Simulation summary

r2SCAN predicts that the (0001) surface of WRu3 (P63/mmc) has a work function Φ of 4.67 eV.

r2SCAN predicts that the (201) surface of Sc2Hf3Pt3Cu2Sn5 (C2) (remark: may be polar) has a surface energy of 1.75 J m-2.